| Crystal | Case | Theory | Remark | Separation between the Si under attack and the departing H [angstrom] | Internuclear distance r between the attacked silicon and the bromine of the attacking molecule [angstrom] | Br–H distance (Br from the molecule, H the transferred atom) [angstrom] | r(H···H) between the transferring and leaving atoms [angstrom] |
|---|---|---|---|---|---|---|---|
| hydrogenated amorphous silicon nitride (SiN:H) with 20% H (modelled as Si44N62H26) | reaction Si-H + HBr → Si-Br + H2 of one molecule with one Si-H bond, at one 1.48 Å bond picked for a low transition state, with the attacked Si bonded to H at 1.48, N at 1.74, N at 1.75 and N at 1.78 Å, and the leaving H to 1 Si, with the molecule beside it, before it reacts | r2SCAN+rVV10 | the glass is a bond-switching model | 1.47 | 4.32 | 1.48 | 2.78 |